With r2SCAN+rVV10, we obtain for wurtzite ZnO with Be on 8.33% of the cation sites ((0001) film at +1% biaxial strain, one quasi-random Zn44Be4O48 cell) a mean wurtzite internal parameter u of 0.3847.